Calculations on the (110) facet of L21 MnNi$_{2}$Sn (film thickness 8.4 Å) with PBEsol yield a magnetic moment per atom of 1.08 Bohr magnetons per atom.